Computed values

Crystal, Symmetry, System, Theory, Result
FeSrBa2O6, I4/m, -, vdW-DF, density of states within about 0.4 eV of the Fermi level 0.490 states/eV per atom; spin polarisation near the Fermi level -59.72 %; largest spin moment on one atom 2.339 μB
Sn3Pt2, P63/mmc, "Ge_Pt center, 25% Ge", PBEsol, density of states within about 0.4 eV of the Fermi level 0.409 states/eV per atom